DFT results

ordered Hf$_{1.75}$Ti$_{0.25}$CN$_{4}$ (P3m1, no. 156) | r2SCANh | net spin moment: 0.00 μB per atom
KLiS (P4/nmm, no. 129) | DFT (r2SCAN) | net spin moment: 0.00 μB per atom
TaRhP (Pnma, no. 62) | DFT (r2SCAN) | net spin moment: 0.00 μB per atom
GdSbO$_{4}$ (C2/c, no. 15) | DFT (r2SCAN) | net spin moment: 0.00 μB per atom